compound & symmetry & theory & intralayer electron effective mass [m_0] & density of states effective mass for electrons [m_0] & conduction-band effective DOS at room temperature [per cm³] & energy separation between the two lowest conduction bands [eV] & m_h* [m_0] & effective mass of holes within the layers [m_0] \\
\hline
MgGe2Br6 & #12 & r²SCAN+rVV10 & 0.36 & 0.82 & 1.9e+19 & 0.31 & 1.5 & 1.2 \\